orthorhombic AuF5Li2 (Cmcm)
functional: revPBE+D3(BJ)
remark: doubtful: it includes the strain energy of another functional's geometry
ΔH_f: -1.86 eV per atom

Ca2ZrTiO4S2 (I4mm)
functional: r2SCAN
remark: doubtful: it includes the strain energy of another functional's geometry
ΔH_f: -3.03 eV per atom

SnSi3C2Ge2 (Pmm2)
functional: PET-OMAD-S (machine-learned potential)
remark: doubtful: it relaxed to a cell whose proportions differ from the given one's by over 8%
ΔH_f: 0.36 eV per atom

HfZr2SiO8 (P-4m2)
functional: vdW-DF-C09
remark: doubtful: it includes the strain energy of another functional's geometry
ΔH_f: -3.26 eV per atom

rhombohedral ordered GaAs0.75Sb0.25 (R3m)
functional: r2SCAN
ΔH_f: -0.37 eV per atom

trigonal CrN8Nb7 (P-3m1)
functional: PBE
remark: doubtful: it includes the strain energy of another functional's geometry
ΔH_f: -0.92 eV per atom

tetragonal AgH2Zn (P4/mmm)
functional: r2SCAN
ΔH_f: 0.48 eV per atom

Mn2P (P-62m), spins ferromagnetic
functional: AM05
ΔH_f: -0.60 eV per atom

trigonal HgPbSSe (P3m1)
functional: LDA
ΔH_f: -0.27 eV per atom

orthorhombic Ag3Bi2Cu3 (Pmm2)
functional: PBEsol
remark: doubtful: it includes the strain energy of another functional's geometry
ΔH_f: 0.17 eV per atom

MoSn3Se8 (P-3m1)
functional: r2SCAN+rVV10+SOC
remark: doubtful: it includes the strain energy of another functional's geometry
ΔH_f: -0.36 eV per atom

orthorhombic Pb2Se2SnTe (Immm)
functional: r2SCAN+rVV10
remark: doubtful: it includes the strain energy of another functional's geometry
ΔH_f: -0.54 eV per atom

TaInS2 (P63/mmc)
functional: PBEsol
ΔH_f: -0.95 eV per atom

tetragonal O6Pb2SnTi (I4mm)
functional: rSCAN
remark: doubtful: it includes the strain energy of another functional's geometry
ΔH_f: -2.09 eV per atom

V4Si3Ge (Pmmm)
functional: PET-OMAD-S (machine-learned potential)
ΔH_f: -0.33 eV per atom

trigonal CCr2 (P-31m)
functional: PBE
ΔH_f: -0.12 eV per atom

trigonal KLiOS (P3m1)
functional: LAK
ΔH_f: -1.19 eV per atom

monoclinic AlB3N4 (C2/m)
functional: PBE+D3(BJ)
ΔH_f: -0.93 eV per atom

tetragonal AgAlCoCu (I-4m2)
functional: PET-OMat-S (machine-learned potential)
ΔH_f: 0.04 eV per atom

tetragonal O6Pb2SnZr (P4mm)
functional: r2SCAN
remark: doubtful: it includes the strain energy of another functional's geometry
ΔH_f: -2.23 eV per atom

rhombohedral Hf2N5TiZr2 (R-3m)
functional: vdW-DF2
ΔH_f: -1.88 eV per atom

hexagonal Hf5Sc (P-62m)
functional: rSCAN
remark: doubtful: it includes the strain energy of another functional's geometry
ΔH_f: -0.01 eV per atom

hexagonal Co6GeSiTa (P-6)
functional: PW91
ΔH_f: -0.13 eV per atom

La2ScAlO6 (P4/mmm)
functional: PBEsol
remark: doubtful: it includes the strain energy of another functional's geometry
ΔH_f: -3.36 eV per atom

trigonal CGe7 (P3m1)
functional: PBEsol
ΔH_f: 0.35 eV per atom

rhombohedral Co2NiRuSi8 (R3m)
functional: r2SCAN
ΔH_f: -0.38 eV per atom

cubic Ba2O6SnTi (Fm-3m)
functional: PBEsol
ΔH_f: -2.77 eV per atom

Li3Cu2SbO6 (C2/m)
functional: LDA
ΔH_f: -1.67 eV per atom

cubic Al2CaS4 (Fd-3m)
functional: PBE
ΔH_f: -1.25 eV per atom

tetragonal Ba2Hf3O9Sr (P4/mmm)
functional: PBE
ΔH_f: -3.38 eV per atom

SeSnTeZn, 2D form
functional: PET-OMat-S (machine-learned potential)
remark: doubtful: it includes the strain energy of another functional's geometry
ΔH_f: -0.31 eV per atom

hexagonal ordered SnSe0.5Te0.5 (P-6m2)
functional: MACE-MPA-0 (machine-learned potential)
ΔH_f: -0.33 eV per atom